Simulation summary

At the RPBE level, La vacancy in LaSi2 (space group I41/amd) (remark: the same calculation in r2SCAN missed its lab check on diffusion in compounds) shows an effective formation energy at 300 °C and exact stoichiometry of 0.72 eV.

According to DFT (r2SCAN), a zirconium self-interstitial (Zrᵢ) in Zr₃Al (space group Pm3̄m, cubic) (remark: not checked against measurements; its lowest form is Zr on Al's site plus Al interstitial) has an effective formation energy at 300 °C and exact stoichiometry of 4.23 eV and a pairing energy (Zr on Al's site and Al interstitial, > 0 is attractive) of 0.48 eV.

According to DFT (r2SCAN), Hf vacancy in HfSi2 (space group Cmcm) (remark: this method missed its lab check on diffusion in compounds) has an effective formation energy at 300 °C and exact stoichiometry of 0.63 eV.

At the RPBE level, the La adatom on La-terminated C15 Al2La(100) (ideal cut, lowest-energy termination) (remark: not checked against measurements; its lowest form is La on Al's site plus Al adatom; uses lower magnetic states in which it wasn't relaxed; this ideal face wouldn't be stable in equilibrium) shows an effective formation energy (stoichiometric bulk reference, 300 °C) of 0.40 eV.

According to RPBE, the Zr adatom on the Al/Zr-terminated (111) surface of Cu3Au-type Al₃Zr (unreconstructed surface) (remark: not checked against measurements; its lowest form is Zr on Al's site plus Al adatom; uses lower magnetic states in which it wasn't relaxed) has an effective formation energy (stoichiometric bulk reference, 300 °C) of 2.32 eV.

According to DFT (r2SCAN), the Si adatom on Si-terminated MnP-type PdSi(011) (ideal cut, lowest-energy termination) (remark: not checked against measurements; this ideal face wouldn't be stable in equilibrium) has an effective formation energy (stoichiometric bulk reference, 300 °C) of -0.02 eV.

According to DFT (r2SCAN), Si vacancy in RhSi (space group P213) (remark: this method missed its lab check on diffusion in compounds) has an effective formation energy at 300 °C and exact stoichiometry of 1.14 eV.

At the DFT (PBEsol) level, the Ni vacancy on CsCl-structured NiAl(111) with Al termination (bulk-truncated surface, most stable termination) (remark: not checked against measurements; this ideal face wouldn't be stable in equilibrium) shows an effective formation energy (stoichiometric bulk reference, 300 °C) of 1.04 eV.